(0001) surface of ruthenium with every fcc hollow occupied by one hydrogen atom, surface Ru atom (bonded to 2 H and 9 Ru; level with the adsorbate-free surface's top heavy atom; one of 3 alike) beside reacted Mo(NtBu)2(NMe2)2 (turned into C12H31MoN4 (with H from the slab, with no bond to the surface)), coverage 0.63 per nm² by RPBE ΔSCF on r2SCAN+rVV10 geometries (remark: its lab check passed, but had no case like this; other products may be lower) -> core-level Ru 3d5/2 binding energy (from the Fermi level, calibrated to one measured line) 279.72 eV, core-level Ru 3d5/2 binding-energy shift (relative to the substrate's own line) -0.27 eV